PBE+D3 gives In2GaAl2Sb5 (R3m, #160) (+1% uniaxial strain along [1-100]) an E(ε) − E(0) of 0.639 meV per atom and a uniaxial stress (tension positive) of 0.650 GPa.
DFT (PBEsol) gives ScAl2GaO6 (R3) a theoretical energy gap of 4.42 eV.